Simulation summary

1. rutile GeO2 [P42/mnm]: HSEsol theoretical E$_{g}$ (direct) 3.095 eV [lab value: band gap 4.68 eV (rutile)]
2. cubic ZrMg$_{4}$N$_{4}$ [P-43m, no. 215]: revPBE theoretical E$_{g}$ (direct) 2.946 eV